Simulation summary

crystal; symmetry; system; method; remark; energy of formation [eV]
tetragonal W₄C₃; #139; neutral vacant C site (Va_C) (site 2 of 2), 35-atom host supercell, C-rich regime; HSE06 hybrid DFT; doubtful: it includes the strain energy of another functional's geometry; -0.40
trigonal In₅GaP₂As₄; #156; neutral antisite In on the P sublattice (In_P) (next to 4 In), pure-element reservoirs, 36-atom supercell; PET-OMat-S (machine-learned potential); -; 2.08